Calculated properties

MoTe2, sheet, two layers, parallel, Te over Te; DFT (LDA); electron affinity: 4.0 eV
InGaSSe, freestanding sheet, parallel bilayer, Se-on-Ga stacking; PBE+D3(BJ) (remark: doubtful); electron affinity: 4.7 eV
WSSe, freestanding sheet, parallel bilayer, S-on-W stacking; HSE06@PBE (remark: doubtful); electron affinity: 3.0 eV
PbI2, sheet, two layers, turned 180°, I over I; HSE03; electron affinity: 3.6 eV